Crystal; Space group; Case; Theory; Remark; Result; lab value
Sc3As2Te; C2/m; -; DFT (PBEsol); -; theoretical energy gap 0.00 eV; -
Pt4Cu5Ge; No. 2; (100) surface, 8.5 Å thin film; DFT (PBEsol); -; electronic DOS in a window of about ±0.2 eV centered on the Fermi energy 0.400 states/eV per atom; -
PtS; P42/mmc; Bi substituting for Pt, 1 in 16; DFT (r2SCAN); -; "theoretical max. energy gap near E_F 0.554 eV; theoretical energy gap between occupied and unoccupied states 0.000 eV"; undoped PtS (P42/mmc): optical gap = 0.8 eV (300 K, direct)
Cs2LaAgI6; P-3m1; -; PBEsol+D3; -; electron band mass 0.61 m0; -
La3Rh9P2; No. 164; sulfur substituting for phosphorus, on 1 of 4 sublattice sites; DFT (r2SCAN); -; electronic DOS in a window of about ±0.4 eV centered on the Fermi energy 0.566 states/eV per atom; -
EuPdGe3; I4mm; (100) surface, 4.4 Å film; DFT (PBEsol); -; electron work function 4.38 eV; -
In6SSe8; Cm; neutral Se vacancy (site 3 of 8), 45-atom cell, from the pure elements; HSE06+D3(BJ); doubtful: it includes the strain energy of another functional's geometry; defect formation energy 1.72 eV; -
Y5GeTe4; No. 87; (001) surface, 12.0 Å thin film; DFT (PBEsol); -; electronic DOS in a window of about ±0.2 eV centered on the Fermi energy 0.520 states/eV per atom; -